At the r²SCAN+rVV10 level, the reaction Et* → CH2=CH2* + H* (ligand's decomposition on a metal; following C2H6 → Et* + H) on bare Pt(111) (1.07 nm² cell) (remark: its electronic state is in doubt) shows a TS bond length of the C–H bond that is cleaved of 1.53 Å and a lower-bound estimate of the transition structure's imaginary frequency of 837 cm⁻¹.